Computed values

With DD-r2SCANH, we obtain for ordered In0.75Al0.25N in Pmn21, orthorhombic a calculated widest gap near the Fermi level of 1.596 eV and a calculated gap between filled and empty levels of 1.596 eV. With DFT (PBEsol), we obtain for CaZnIn in Pnma, orthorhombic a density of states within about 0.4 eV of the Fermi level of 0.422 states/eV per atom. With HSE06 hybrid DFT, we obtain for Nb incorporated on the Ru sublattice in BaSrRu2O6 in I-42m, tetragonal (1 in 6) a net spin moment of the cell of 9 μB and a largest spin moment on one atom of 1.240 μB. Calculations on a neutral Se-on-S antisite in Y2SSe2 in Immm, orthorhombic (35-atom cell, from the pure elements) with AM05 (remark: doubtful: it includes the strain energy of another functional's geometry) yield a formation energy of 0.18 eV. Calculations on Ti3W3Al2 in R32, rhombohedral with r2SCAN meta-GGA yield a volume of 15.8 Å³ per atom. With HSE06 hybrid DFT, we obtain for CdAl4SbAs3Se in Pm, monoclinic a formation energy of -0.57 eV per atom. With AM05, we obtain for Ca2Au4Ga3Sn in P-4m2 a density of states within about 0.4 eV of the Fermi level of 0.402 states/eV per atom. Calculations on a neutral vacancy on the Sn sublattice (site 2 of 2) in HfSnO4 in Pmmm, orthorhombic (24-atom cell) with DD-RSH-CAM (remark: doubtful) yield a calculated widest gap near the Fermi level of 0.772 eV. Calculations on Se incorporated on the P sublattice (6-fold site) in Ca3Al2P4 in C2/c, monoclinic (1 in 16) with HSE06 hybrid DFT (remark: doubtful: it includes the strain energy of another functional's geometry) yield a substitution energy of 0.33 eV. Calculations on a neutral vacancy on the Mo sublattice (site 4 of 4) in TaMo4N5 in Amm2, orthorhombic (50-atom cell, from the pure elements) with HSE06 hybrid DFT (remark: doubtful: it includes the strain energy of another functional's geometry) yield a formation energy of -0.84 eV. Calculations on MgLa3Ce3Sn in P-4m2, tetragonal with HSE06 hybrid DFT yield a net magnetic moment of 0.44 μB per atom. With OFR2, we obtain for Au5AgSb in P4/mmm, tetragonal a density of states within about 0.4 eV of the Fermi level of 0.401 states/eV per atom.